DFT results

Compound; Space group; Theory; Result
Sr₂Pt₂Ge; No. 43; r²SCAN; "free-carrier plasma frequency 2.30 eV; root-mean-square Fermi velocity 3.74 ×10⁵ m/s; resistivity–mean free path product (ρλ) 39.0 ×10⁻¹⁶ Ω m²; lowest Drude plasma frequency 1.39 eV; maximum plasma frequency 2.91 eV; product of resistivity and electron mean free path along the most favourable axis 27.4 ×10⁻¹⁶ Ω m²"
LaAuAl₄Si₂; No. 166; r²SCAN; "free-carrier plasma frequency 3.78 eV; root-mean-square Fermi velocity 7.12 ×10⁵ m/s; resistivity–mean free path product (ρλ) 25.3 ×10⁻¹⁶ Ω m²; lowest Drude plasma frequency 2.09 eV; maximum plasma frequency 4.39 eV; product of resistivity and electron mean free path along the most favourable axis 18.9 ×10⁻¹⁶ Ω m²"
LaIrAl₄; No. 63; r²SCAN; "free-carrier plasma frequency 4.32 eV; root-mean-square Fermi velocity 6.47 ×10⁵ m/s; resistivity–mean free path product (ρλ) 18.1 ×10⁻¹⁶ Ω m²; lowest Drude plasma frequency 2.47 eV; maximum plasma frequency 5.43 eV; product of resistivity and electron mean free path along the most favourable axis 11.2 ×10⁻¹⁶ Ω m²"
Ag₇Ge; No. 225; r²SCAN; "free-carrier plasma frequency 6.53 eV; root-mean-square Fermi velocity 9.96 ×10⁵ m/s; resistivity–mean free path product (ρλ) 12.1 ×10⁻¹⁶ Ω m²"
PdAuZn; I4mm; r²SCAN; "free-carrier plasma frequency 7.05 eV; root-mean-square Fermi velocity 9.49 ×10⁵ m/s; resistivity–mean free path product (ρλ) 10.3 ×10⁻¹⁶ Ω m²; lowest Drude plasma frequency 6.81 eV; maximum plasma frequency 7.50 eV; product of resistivity and electron mean free path along the most favourable axis 10.2 ×10⁻¹⁶ Ω m²"
CaHf₂N₃; No. 71; r²SCAN; "free-carrier plasma frequency 3.09 eV; root-mean-square Fermi velocity 4.14 ×10⁵ m/s; resistivity–mean free path product (ρλ) 24.5 ×10⁻¹⁶ Ω m²; lowest Drude plasma frequency 2.54 eV; maximum plasma frequency 3.89 eV; product of resistivity and electron mean free path along the most favourable axis 15.4 ×10⁻¹⁶ Ω m²"
Pd3In2S2; R-3m; r²SCAN; "free-carrier plasma frequency 2.51 eV; root-mean-square Fermi velocity 3.31 ×10⁵ m/s; resistivity–mean free path product (ρλ) 31.2 ×10⁻¹⁶ Ω m²; lowest Drude plasma frequency 2.11 eV; maximum plasma frequency 2.70 eV; product of resistivity and electron mean free path along the most favourable axis 27.7 ×10⁻¹⁶ Ω m²"
Ti₅VSb₂; No. 115; r²SCAN; "free-carrier plasma frequency 2.40 eV; root-mean-square Fermi velocity 1.90 ×10⁵ m/s; resistivity–mean free path product (ρλ) 17.4 ×10⁻¹⁶ Ω m²; lowest Drude plasma frequency 2.37 eV; maximum plasma frequency 2.41 eV; product of resistivity and electron mean free path along the most favourable axis 16.8 ×10⁻¹⁶ Ω m²"
Ba₂YTi₃O₈; No. 123; r2SCAN+U; "free-carrier plasma frequency 1.88 eV; root-mean-square Fermi velocity 2.84 ×10⁵ m/s; resistivity–mean free path product (ρλ) 41.9 ×10⁻¹⁶ Ω m²; lowest Drude plasma frequency 0.56 eV; maximum plasma frequency 2.27 eV; product of resistivity and electron mean free path along the most favourable axis 29.4 ×10⁻¹⁶ Ω m²"
Pd₂SnGe; No. 11; r²SCAN; "free-carrier plasma frequency 5.08 eV; root-mean-square Fermi velocity 7.60 ×10⁵ m/s; resistivity–mean free path product (ρλ) 15.7 ×10⁻¹⁶ Ω m²; lowest Drude plasma frequency 4.58 eV; maximum plasma frequency 5.49 eV; product of resistivity and electron mean free path along the most favourable axis 13.7 ×10⁻¹⁶ Ω m²"
Ti5VZn4; P4/mmm; r²SCAN; "free-carrier plasma frequency 1.48 eV; root-mean-square Fermi velocity 1.84 ×10⁵ m/s; resistivity–mean free path product (ρλ) 45.7 ×10⁻¹⁶ Ω m²; lowest Drude plasma frequency 1.07 eV; maximum plasma frequency 1.65 eV; product of resistivity and electron mean free path along the most favourable axis 37.3 ×10⁻¹⁶ Ω m²"
Pd4Au; Immm; r²SCAN; "free-carrier plasma frequency 5.45 eV; root-mean-square Fermi velocity 3.69 ×10⁵ m/s; resistivity–mean free path product (ρλ) 8.67 ×10⁻¹⁶ Ω m²; lowest Drude plasma frequency 5.16 eV; maximum plasma frequency 5.87 eV; product of resistivity and electron mean free path along the most favourable axis 7.05 ×10⁻¹⁶ Ω m²"
La₃Pt₈Cu; No. 160; r²SCAN; "free-carrier plasma frequency 3.51 eV; root-mean-square Fermi velocity 3.98 ×10⁵ m/s; resistivity–mean free path product (ρλ) 17.1 ×10⁻¹⁶ Ω m²; lowest Drude plasma frequency 3.38 eV; maximum plasma frequency 3.58 eV; product of resistivity and electron mean free path along the most favourable axis 15.7 ×10⁻¹⁶ Ω m²"
La₂Al₇; No. 164; r²SCAN; "free-carrier plasma frequency 3.82 eV; root-mean-square Fermi velocity 5.59 ×10⁵ m/s; resistivity–mean free path product (ρλ) 21.2 ×10⁻¹⁶ Ω m²; lowest Drude plasma frequency 2.94 eV; maximum plasma frequency 4.19 eV; product of resistivity and electron mean free path along the most favourable axis 17.6 ×10⁻¹⁶ Ω m²"
ScCo₃Si₂; No. 191; r²SCAN; "free-carrier plasma frequency 4.15 eV; root-mean-square Fermi velocity 4.73 ×10⁵ m/s; resistivity–mean free path product (ρλ) 14.9 ×10⁻¹⁶ Ω m²; lowest Drude plasma frequency 2.52 eV; maximum plasma frequency 6.25 eV; product of resistivity and electron mean free path along the most favourable axis 7.16 ×10⁻¹⁶ Ω m²"
Ca₄SiP; No. 141; r²SCAN; "free-carrier plasma frequency 2.53 eV; root-mean-square Fermi velocity 4.03 ×10⁵ m/s; resistivity–mean free path product (ρλ) 31.8 ×10⁻¹⁶ Ω m²; lowest Drude plasma frequency 2.22 eV; maximum plasma frequency 2.67 eV; product of resistivity and electron mean free path along the most favourable axis 28.4 ×10⁻¹⁶ Ω m²"
ZrVGe; No. 139; r²SCAN; "free-carrier plasma frequency 3.10 eV; root-mean-square Fermi velocity 4.36 ×10⁵ m/s; resistivity–mean free path product (ρλ) 23.5 ×10⁻¹⁶ Ω m²; lowest Drude plasma frequency 1.32 eV; maximum plasma frequency 3.68 eV; product of resistivity and electron mean free path along the most favourable axis 16.9 ×10⁻¹⁶ Ω m²"
SnNb₂F₁₁; No. 72; r²SCAN; "free-carrier plasma frequency 0.37 eV; root-mean-square Fermi velocity 1.03 ×10⁵ m/s; resistivity–mean free path product (ρλ) 415 ×10⁻¹⁶ Ω m²; lowest Drude plasma frequency 0.11 eV; maximum plasma frequency 0.56 eV; product of resistivity and electron mean free path along the most favourable axis 191 ×10⁻¹⁶ Ω m²"
iron sulfarsenide; No. 31; r²SCAN; "free-carrier plasma frequency 0.96 eV; root-mean-square Fermi velocity 2.55 ×10⁵ m/s; resistivity–mean free path product (ρλ) 151 ×10⁻¹⁶ Ω m²; lowest Drude plasma frequency 0.67 eV; maximum plasma frequency 1.22 eV; product of resistivity and electron mean free path along the most favourable axis 120 ×10⁻¹⁶ Ω m²"
Hf₃Zr₃NiSn₂; No. 189; r²SCAN; "free-carrier plasma frequency 3.76 eV; root-mean-square Fermi velocity 3.93 ×10⁵ m/s; resistivity–mean free path product (ρλ) 13.9 ×10⁻¹⁶ Ω m²; lowest Drude plasma frequency 2.00 eV; maximum plasma frequency 5.86 eV; product of resistivity and electron mean free path along the most favourable axis 5.85 ×10⁻¹⁶ Ω m²"
Sc₂AgAu₂Zn₃; No. 115; r²SCAN; "free-carrier plasma frequency 4.92 eV; root-mean-square Fermi velocity 5.70 ×10⁵ m/s; resistivity–mean free path product (ρλ) 12.6 ×10⁻¹⁶ Ω m²; lowest Drude plasma frequency 4.79 eV; maximum plasma frequency 4.98 eV; product of resistivity and electron mean free path along the most favourable axis 12.2 ×10⁻¹⁶ Ω m²"
Zr5Sn3Sb; P63/mcm; r²SCAN; "free-carrier plasma frequency 2.73 eV; root-mean-square Fermi velocity 3.97 ×10⁵ m/s; resistivity–mean free path product (ρλ) 27.7 ×10⁻¹⁶ Ω m²; lowest Drude plasma frequency 2.07 eV; maximum plasma frequency 3.72 eV; product of resistivity and electron mean free path along the most favourable axis 15.8 ×10⁻¹⁶ Ω m²"
BaPtAl₉; No. 194; r²SCAN; "free-carrier plasma frequency 3.93 eV; root-mean-square Fermi velocity 6.88 ×10⁵ m/s; resistivity–mean free path product (ρλ) 22.6 ×10⁻¹⁶ Ω m²; lowest Drude plasma frequency 3.45 eV; maximum plasma frequency 4.15 eV; product of resistivity and electron mean free path along the most favourable axis 20.2 ×10⁻¹⁶ Ω m²"
La₂EuSi₂; No. 127; r²SCAN; "free-carrier plasma frequency 1.77 eV; root-mean-square Fermi velocity 2.25 ×10⁵ m/s; resistivity–mean free path product (ρλ) 37.9 ×10⁻¹⁶ Ω m²; lowest Drude plasma frequency 1.76 eV; maximum plasma frequency 1.79 eV; product of resistivity and electron mean free path along the most favourable axis 37.9 ×10⁻¹⁶ Ω m²"